Computed values

boron monoselenide [P63/mmc] by rev-vdW-DF2 -> calculated bandgap 0.00 eV
CoAuS2 [R-3m] by CAM-B3LYP -> calculated bandgap 3.92 eV
PdMo2Hf3 [P4/mmm] by revTPSS -> calculated bandgap 0.00 eV
K2RbP [Fm-3m] by BEEF-vdW -> calculated bandgap 0.82 eV